1. NbV2Ge6 (niobium vanadium germanide) (C222): PBEsol+DMFT theoretical energy gap 0.0 eV